DFT results

With Boltzmann equation in r2SCAN, we obtain for Cd₈Rb₆O₁₁ (P2₁/c, no. 14) (temperature: 200) a mean relative phonon linewidth at 200 K (BTE, r2SCAN) of 3.4 % and a r2SCAN BTE coherent share of κ_lat at 200 K of 33 %.